HSE06 on r²SCAN geometries gives an O atom (bonded to 2 In and 1 Ga; 3.63 Å from the defect) at an O vacancy (charge +2; the missing O was bonded to 3 In; nearest metals In at 2.4 Å, In at 2.6 Å, In at 2.9 Å, Zn at 3.1 Å and In at 4.0 Å) in a-InGaZnO$_4$ at a low density of 4.75 g/cm³ (remark: such values missed their lab check; a learned potential made the glass; the sign means little, as η is near 1) a quadrupole coupling C_Q of ¹⁷O of 4.36 MHz.